First-principles data

Task: estimate the PET-OMAD-S (machine-learned potential) result for V2W2BC3 in Cm (remark: doubtful: the cell and its end members may not have kept one structure).
Answer: energy of mixing from VWB2 and VWC2 in the Amm2 structure 271.1 meV/atom